Simulation summary

| compound | space group | functional | enthalpy of formation [eV atom⁻¹] |
|---|---|---|---|
| K₂Na₂SSe | No. 99 | DFT (r2SCAN) | -1.30 |